{"formula": "Ti6VRu5 intermetallic", "sg": "Immm, No. 71", "xc": "r²SCAN", "closest Ti–Ru contact distance [Å]": 2.65, "closest Ti–V contact distance [Å]": 2.68}
{"formula": "FeAl5 intermetallic", "sg": "I4/mcm, No. 140", "xc": "r²SCAN", "closest Fe–Al contact distance [Å]": 2.38}
{"formula": "yttrium gallium tin oxide (Y3Ga5SnO14)", "sg": "P321, No. 150", "xc": "r²SCAN", "closest Ga–O contact distance [Å]": 1.81, "closest Sn–O contact distance [Å]": 2.06, "closest Y–O contact distance [Å]": 2.25}
{"formula": "C20H26CoF8N4O10", "sg": "P-1, No. 2", "xc": "r²SCAN+rVV10", "closest H–O contact distance [Å]": 0.99, "closest H–C contact distance [Å]": 1.08, "closest C–O contact distance [Å]": 1.24, "closest N–C contact distance [Å]": 1.33, "closest C–F contact distance [Å]": 1.36, "closest Co–O contact distance [Å]": 2.06}
{"formula": "scandium aluminum germanide (Sc3Al2Ge4)", "sg": "C2/m, No. 12", "xc": "r²SCAN", "closest Al–Ge contact distance [Å]": 2.53, "closest Sc–Ge contact distance [Å]": 2.77}
{"formula": "Pd3Au4Zn2 intermetallic", "sg": "C2/m, No. 12", "xc": "r²SCAN", "closest Pd–Zn contact distance [Å]": 2.63, "closest Au–Zn contact distance [Å]": 2.64}
{"formula": "HfTi2PdN", "sg": "P4/mmm", "xc": "r²SCAN", "closest Ti–N contact distance [Å]": 2.05, "closest Hf–N contact distance [Å]": 2.18, "closest Hf–Pd contact distance [Å]": 2.90}
{"formula": "Mg2Zn5", "sg": "Ibam", "xc": "r²SCAN", "shortest Zn–Zn distance [Å]": 2.53, "closest Mg–Zn contact distance [Å]": 2.78}